First-principles data

According to HSE06 on r2SCAN geometries, an O atom (neighbours Zn at 1.98 Å (which has 4 O), In at 2.05 Å (4 O), In at 2.07 Å (5 O); 2.35 Å from the defect) at an O vacancy (charge +2; the missing O was bonded to 2 In and 2 Zn; nearest metals In at 2.4 Å, In at 2.5 Å, Zn at 2.6 Å, Zn at 2.6 Å and Zn at 3.4 Å) in amorphous In-Zn oxide (In:Zn = 1:5) (remark: such values missed their lab check; a learned potential made the glass) has a C_Q (e²qQ/h) of ¹⁷O of 6.19 MHz and an EFG asymmetry parameter η of 0.42.